Calculated properties

| crystal | symmetry | case | functional | remark | result |
|---|---|---|---|---|---|
| gaseous GeClI | - | name: chloroiodogermylene | PBE0-D3(BJ)//ωB97X-D3(BJ) | - | vertical ionization energy 9.44 eV |
| amorphous In-Ga-Zn oxide (In:Ga:Zn = 4:2:3) | - | O atom (bonded to 4 In; 2.43 Å from the defect) at an O vacancy holding one H (charge -1; as H on metal; the missing O was bonded to 3 In; nearest metals In at 1.4 Å, In at 2.1 Å, In at 2.3 Å, Zn at 2.9 Å and Zn at 3.3 Å) | r²SCAN | not checked against measurements; a learned potential made the glass; it may ionize in a larger cell; metals trap two of the electrons, and in HSE06 such forms are almost never as stable as charge +1; without the cell's charged background, about 0.2 eV higher per unit of positive charge; with the core hole its sign may differ | initial-state O 1s binding-energy shift (relative to its element's mean in the defect-free film) 0.24 eV; initial-state O 1s binding-energy shift (relative to the same atom without the defect) -0.11 eV |
| Si-Si scission by HF(aq) (Si model cluster: Si(OH)$_2$F-SiH$_3$) | - | 3 added explicit waters, c(etchant) = 1 mol/L, along the associative path | ωB97M-V/SMD//B3LYP-D4 | this method missed its lab check | Gibbs energy barrier at 25 °C (largest rise from the reactants or any minimum reached first) 81.6 kJ/mol; log10 of the Eyring rate per bond in s⁻¹ (25 °C, 1 mol/L of etchant) -1.5; log10 of the second-order Eyring rate constant per bond in L mol⁻¹ s⁻¹ (25 °C, dilute limit) -1.5 |
| reactant complex of the gas-phase reaction Si(CH3)3(N(CH3)2) + HOSiH2OSiH2OH → Si(CH3)3(OSiH2OSiH2OH) + HN(CH3)2 | - | singlet; path: proton relay through the neighboring OH; second reactant: a molecular model of a pair of neighbouring silanols; surface modeled: silica | PW6B95-D3(BJ)//ωB97X-D3(BJ) | not checked against measurements | enthalpy at 298 K relative to the separated reactants -45.7 kJ/mol |
| Ta | No. 229 | isolated 1.15 nm thick (111) slab, 12-layer slab | PBEsol on rescaled r2SCAN geometries | not checked against measurements | excess energy over the bulk crystal (0 K) 0.580 eV/atom; excess energy per nominal surface area (0 K) 2.99 J/m² |
| Zn$_2$SnO$_4$ | No. 91 | gold dopant on a zinc site, 4c Wyckoff site, 4 O neighbors, mean distance 1.99 Å | DD-RSH-CAM | spin-orbit coupling matters here, and is left out; less sure for a partly filled d or f shell; the host's gap may be too wide; this method missed its lab check | transition level above valence band (+1/0) 1.74 eV; transition level below conduction band (+1/0) 3.04 eV; transition level above valence band (0/-1) 3.00 eV; transition level below conduction band (0/-1) 1.78 eV |
| amorphous Si4O5N2 | - | one Ar atom, at one cell's lowest site, centred 2.85 Å from the nearest atom of the undisturbed glass, closest contact Ar to O 2.94 Å | r2SCAN+rVV10 | not checked against measurements; a learned potential made the glass | solution energy (from the free gas, negative if bound) -0.10 eV; zero-point correction to the solution energy 0.02 eV |
| bare Mo(110) | - | reaction MoO2Cl2 → MoO2Cl* + Cl* at a full inhibitor layer of (diethylamino)trimethylsilane (bound by SiMe3(NEt2) → C4H10N* + SiC3H9*; 1.3 per nm²), 1.54 nm² cell | optB88-vdW//r2SCAN+rVV10 | not checked against measurements; a lower path may exist; the inhibitors move aside, over an unknown barrier; the top may be a constrained point on the way into the layer | transition-state energy (relative to the separated reactants) -0.54 eV |
| interstitial H in a stack of amorphous HfO2 between Ru(0001) electrodes | - | 1.1 Å from the electrode's outer plane at interface 1, 10.5×10¹³ per cm² | GGA-PBEsol | one site in one model; not checked against measurements | formation energy at the electrode's Fermi level (against H2 molecules) -0.68 eV |
| β-Si$_3$N$_4$ | - | niobium dopant on a silicon site, spin state with total moment 1 μB for defect charge -2 and 0 μB for defect charge -3 | r²SCAN | one charge is never the lowest (negative U); one charge would lose its carrier to a band; this method missed its lab check | transition level above valence band (-2/-3) 5.05 eV; transition level below conduction band (-2/-3) -0.06 eV |
| NH$_3$ on (1×1)-H/Ru(0001), H at fcc sites | - | adsorbed without dissociation, 0.99/nm² | rev-vdW-DF2 | - | shortest bond from adsorbate N to surface Ru 2.38 Å |
| monoclinic HfO$_2$ | - | carbon dopant on an oxygen site, at the O site with 3 Hf neighbors (average distance 2.08 Å), spin moment 1 μB in the +5 charge state and 0 μB in the +4 charge state | r²SCAN | it has rearranged away from the named sites; one charge is never the lowest (negative U); one vibration describes it poorly; from an extrapolated curve; such values missed their lab check | Huang Rhys factor (charge +5, from the geometry of charge +4) 73 |
| the gas-phase reaction Y(vinyl)3 → YH(vinyl)2 + C2H2 | - | - | transition-state theory on r2SCAN-D4//PBE0-D3(BJ) | not checked against measurements; the saddle lies below the separated products | log10 of the high-pressure rate constant in s⁻¹ (200 °C) -5.6; log10 of the high-pressure rate constant in s⁻¹ (300 °C) -1.6; log10 of the high-pressure rate constant in s⁻¹ (400 °C) 1.3 |
| ZnTe | - | aluminum dopant on a zinc site, chemical potentials referenced to the elemental phases | HSE | not checked against measurements | formation energy with Fermi level in mid gap 0.47 eV; most stable charge with Fermi level in mid gap 1 e; formation energy with Fermi level at valence band top (charge +1) -0.69 eV; formation energy with Fermi level at valence band top (charge -1) 3.79 eV |
| low-density a-InGaZnO$_4$ model with ρ = 5.24 g·cm⁻³ | - | O atom (bonded to 2 In and 1 Ga; 3.68 Å from the defect) at an O vacancy (charge +2; the missing O was bonded to 3 In and 1 Zn; nearest metals In at 2.4 Å, In at 2.6 Å, Zn at 2.8 Å, In at 3.2 Å and Zn at 3.3 Å) | LAK on r2SCAN geometries | such values missed their lab check; a learned potential made the glass; includes a lasting rearrangement of the glass | quadrupole coupling C_Q of ¹⁷O 4.66 MHz |
| the reaction IrF6* → IrF5* + F* on Ir(111) precovered with 5.8 F per nm² | - | 1.03 nm² cell | r2SCAN+rVV10//rev-vdW-DF2 | the same calculation in rev-vdW-DF2 missed its lab check on clean surfaces' barriers | activation barrier from the adsorbed reactant 0.37 eV; energy of the transition state relative to the gas-phase reactant -2.50 eV; energy of the transition state less that on the clean surface, both relative to the gas 0.26 eV |
| Hg | No. 191 | - | r²SCAN | the lattice has imaginary phonons at 295 K in one or more functionals | lattice constant a 5.437 Å; lattice constant c 3.174 Å |
| Nb–W pair (neutral atoms, isolated) | - | state: lowest found, energy reference: free atoms | scalar-relativistic Hartree-Fock | not checked against measurements; lacks spin-orbit coupling, which matters here | interaction energy (1.8 Å apart) 4.776 eV; interaction energy (2 Å apart) 2.203 eV |
| Ge–Br pair (neutral atoms, isolated) | - | head-on approach along the lowest potential curve found, at the stated c.m. energy | scalar-relativistic Hartree-Fock | not checked against measurements | distance of closest approach (at 1 eV) 1.832 Å; distance of closest approach (at 3 eV) 1.745 Å; distance of closest approach (at 10 eV) 1.569 Å; distance of closest approach (at 30 eV) 1.344 Å; distance of closest approach (at 100 eV) 1.057 Å; distance of closest approach (at 300 eV) 0.818 Å |
| H$_3$O⁺-mediated hydrolysis of the Si–C bond of the SiC or SiCO model cluster Si(OH)$_3$-CH$_2$SiH$_3$ in water | - | direct mechanism with no adduct intermediate, 6 additional explicit waters, etchant concentration 1 mol/L | ωB97M-V/C-PCM//B3LYP-D4 | this method missed its lab check; probably too high, as the hydronium must stay beside the bond | Gibbs energy of the reactant complex relative to the separated reactants (25 °C) 21.5 kJ/mol; Gibbs energy of the first transition state relative to the separated reactants (H transfer, 25 °C) 155.8 kJ/mol; Gibbs energy of the intermediate relative to the separated reactants (with the bond whole, 25 °C) 140.1 kJ/mol; Gibbs energy of the second transition state relative to the separated reactants (Si-O forms and Si-C breaks, 25 °C) 138.4 kJ/mol; Gibbs energy of the product complex relative to the separated reactants (25 °C) -43.6 kJ/mol |
| alpha-Al2O3 | R-3c | C on Al's site, charge +2, spin 1/2, about C1 symmetry, nucleus: Al with 5 O at 1.80 to 1.93 Å, 1.88 Å from the atom with the most spin | HSE | - | quadrupole coupling eQVzz/h of ²⁷Al 5.63 MHz; field-gradient asymmetry η 0.83; net spin on the atom (in its Voronoi cell) -0.004 electrons; net s spin on the atom (in its PAW sphere) -0.002 electrons; net p spin on the atom (in its PAW sphere) -0.004 electrons |
| reaction H$_2$* → 2 H* on Si-terminated NiSi$_2$(111) | - | - | optB88-vdW//rev-vdW-DF2 | not checked against measurements | reaction energy (each species adsorbed separately) -0.54 eV |
| MgO | - | sulfur dopant on an oxygen site, spin state with total moment 0 μB for defect charge +4 and 1 μB for defect charge +3 | r²SCAN | one charge is never the lowest (negative U); the spin is unsure; an unsure charge correction; one charge would lose its carrier to a band; such values missed their lab check | relaxation energy (charge +3, from the geometry of charge +4) 3.50 eV |
| amorphous In-Ga-Zn oxide (In:Ga:Zn = 1:1:4) | - | Zn atom (bonded to 5 O; 3.75 Å from the defect) at interstitial H (charge -1; as a hydroxyl; nearest metals Zn at 2.4 Å, Zn at 2.5 Å, Ga at 2.5 Å, Ga at 2.8 Å and In at 3.2 Å) | LAK on r2SCAN geometries | such values missed their lab check; a learned potential made the glass; it may ionize in a larger cell; metals trap two of the electrons, and in HSE06 such forms are almost never as stable as charge +1; includes a lasting rearrangement of the glass; the sign means little, as η is near 1 | quadrupole coupling C_Q of ⁶⁷Zn -23.5 MHz |